Simulation summary

According to r2SCAN+rVV10, Au₂O₆RuSc (space group Imma) has a formation energy from the elements of -1.4 eV per atom.